Calculated properties

Crystal	System	Functional	Remark	Result
clean Mo(110)	trimethylgallium adsorbed, 1.12 nm² cell, gas at 10 Pa	transition-state theory on rev-vdW-DF2//r2SCAN+rVV10	this method missed its lab check on desorption; a lower, reacted state exists	log10 of the equilibrium fractional coverage by the intact molecule, ignoring reactions (250 °C) -0.1
amorphous MoO3, OH coverage 4.1 nm⁻² (native MoOx model)	MoO2Cl2 adsorbed on a full inhibitor layer of butylphosphonic acid (bound by BuPO3H2 + OH* → PC4H10O3* + H2O; 3.4 per nm²), less one molecule per cell,, 1.46 nm² cell, gas at 10 Pa	transition-state theory on rev-vdW-DF2//r2SCAN+rVV10	not checked against measurements; one patch of a glass that a learned potential made; the reference layer relaxed to a lower form; with estimated vibrations	log10 of the equilibrium fractional coverage by the intact molecule, ignoring reactions (400 °C) -10.0
clean Pt(111)	MoCl5 adsorbed on a full inhibitor layer of acetic acid (bound by AcOH → C2H3O2* + ½ H2; 7.2 per nm²), less one molecule per cell,, 1.67 nm² cell, gas at 10 Pa	transition-state theory on optB88-vdW//r2SCAN+rVV10	not checked against measurements; each molecule is taken to wait as the bound ion; the adsorbed precursor is ionized, so this holds only at about one per cell; with estimated vibrations	log10 of the equilibrium fractional coverage by the intact molecule, ignoring reactions (400 °C) -2.9
Si(100)-2×1:H, with a single H on every dimer atom	HfCl4 adsorbed, 1.18 nm² cell, gas at 10 Pa	transition-state theory on optB88-vdW//r2SCAN+rVV10	not checked against measurements	log10 of the equilibrium fractional coverage by the intact molecule, ignoring reactions (250 °C) -7.6
TiN(111) + 1 ML O (next-layer N sites) + 1/3 ML H (on O)	HfCl4 adsorbed on a full inhibitor layer of trimethoxy(propyl)silane (bound by Si(nPr)(OMe)3 + H* → SiC5H13O2* + CH4O; 1.8 per nm²), less one molecule per cell,, 1.62 nm² cell, gas at 10 Pa	transition-state theory on rev-vdW-DF2//r2SCAN+rVV10	not checked against measurements; with estimated vibrations	log10 of the equilibrium fractional coverage by the intact molecule, ignoring reactions (250 °C) -1.3
amorphous Al2O3 with 7.2 OH per nm²	H2 adsorbed on a full inhibitor layer of iodoethane (bound by EtI + H* → C2H5* + HI; 4.5 per nm²), 1.11 nm² cell, gas at 10 Pa	transition-state theory on rev-vdW-DF2//r2SCAN+rVV10	r2SCAN+rVV10 missed its lab check on layers' densities and losses; one patch of a glass that a learned potential made; the slab has a lower form	log10 of the equilibrium fractional coverage by the intact molecule, ignoring reactions (250 °C) -7.8
clean W(110)	MoCl5 adsorbed on a full inhibitor layer of N,N-dimethylaniline (bound by PhNMe2 → C8H10N* + ½ H2; 2.0 per nm²), 1.48 nm² cell, gas at 10 Pa	transition-state theory on optB88-vdW//r2SCAN+rVV10	not checked against measurements; the adsorbed precursor is ionized, so this holds only at about one per cell; with estimated vibrations	log10 of the equilibrium fractional coverage by the intact molecule, ignoring reactions (400 °C) 0.0
amorphous TiO2 surface bearing 4.1 OH groups per nm²	tetrakis(dimethylamido)hafnium adsorbed on a full inhibitor layer of 3-hexyne (bound by hexyne + H* → C6H11*; 2.7 per nm²), 1.46 nm² cell, gas at 10 Pa	transition-state theory on optB88-vdW//r2SCAN+rVV10	not checked against measurements; one patch of a glass that a learned potential made; with estimated vibrations	log10 of the equilibrium fractional coverage by the intact molecule, ignoring reactions (250 °C) -7.0
methylated amorphous SiO2 as a model for SiOCH, with 2.8 Si–CH3 nm⁻² and 1.4 OH nm⁻²	bis(tert-butylimido)bis(dimethylamido)molybdenum adsorbed, 1.45 nm² cell, gas at 10 Pa	transition-state theory on r2SCAN+rVV10	not checked against measurements; one patch of a glass that a learned potential made; the slab may have a lower form	log10 of the equilibrium fractional coverage by the intact molecule, ignoring reactions (250 °C) -6.7
model native oxide of W: a-WO3, 4.1 OH nm⁻²	bis(acetylacetonato)dicarbonylruthenium adsorbed, 1.46 nm² cell, gas at 10 Pa	transition-state theory on r2SCAN+rVV10	not checked against measurements; one patch of a glass that a learned potential made	log10 of the equilibrium fractional coverage by the intact molecule, ignoring reactions (250 °C) -5.0
amorphous HfO2 surface bearing 6.7 OH groups per nm²	bis(ethylcyclopentadienyl)ruthenium adsorbed on a full inhibitor layer of butanethiol (bound by BuSH + OH* → C4H9S* + H2O; 3.3 per nm²), 1.19 nm² cell, gas at 10 Pa	transition-state theory on rev-vdW-DF2//r2SCAN+rVV10	not checked against measurements; one patch of a glass that a learned potential made; with estimated vibrations	log10 of the equilibrium fractional coverage by the intact molecule, ignoring reactions (250 °C) -8.5
bare C54-TiSi2(001)	MoO2Cl2 adsorbed on a full inhibitor layer of trimethoxy(propyl)silane (bound by Si(nPr)(OMe)3 → SiC5H13O2* + CH3O*; 1.3 per nm²), less one molecule per cell,, 1.57 nm² cell, gas at 10 Pa	transition-state theory on rev-vdW-DF2//r2SCAN+rVV10	not checked against measurements; the slab has a lower form; with estimated vibrations	log10 of the equilibrium fractional coverage by the intact molecule, ignoring reactions (400 °C) 0.0